Simulation summary

At the r2SCAN ΔSCF on r2SCAN+rVV10 geometries level, a C atom (in C12H33HfN4; bonded to 2 H, N and C; C-N 1.46 Å, C-C 1.52 Å; one of 2 alike) of reacted Hf(NEtMe)4 (turned into C12H33HfN4 (with H from the slab, on O)) on hydroxylated (111) surface of bixbyite-type In2O3 with a bridging OH coverage of 3.4 nm⁻² (at a coverage of 0.56/nm²) (remark: its lab check passed, but had no case like this; other products may be lower) shows a BE(C 1s) relative to E_vac of the surface prior to adsorption (single-line experimental calibration) of 289.96 eV.
At the rev-vdW-DF2 level, the reaction Si2Cl6* → 2 SiCl3* on Si-terminated NiSi2(111) precovered with 15.6 Ni per nm² (1.15 nm² cell) (remark: not checked against measurements) shows a reaction energy with each species adsorbed separately of -2.47 eV.
According to HSE06, an As vacancy near the interface of Al2O3 on Ga-terminated GaAs(001) (7.6 Å into the GaAs from interface 1, the upper cation-terminated (001) face of GaAs against Al2O3, at a site bonded to 4 Ga) (remark: one site in one model; this method missed its lab check) has an isotropic part of the 69Ga hyperfine tensor at the atom with the largest spin, charge state +2 of 421.9 MHz.
At the HSE06 level, the point defect P_Se in zinc-blende ZnSe (ground-state configuration in each charge state) (remark: a charge isn't stable at this strain; not checked against measurements) shows a ΔE^f (q = 0, hydrostatic, ΔV/V0 = +1.5%) of 19 meV, a formation energy relative to the unstrained crystal at +2% biaxial strain in the (001) plane, most stable orientation, defect charge 0 of -31 meV and a formation energy at +1% strain under [110] uniaxial stress relative to the unstrained crystal, charge state 0, energetically most favourable orientation of -7 meV.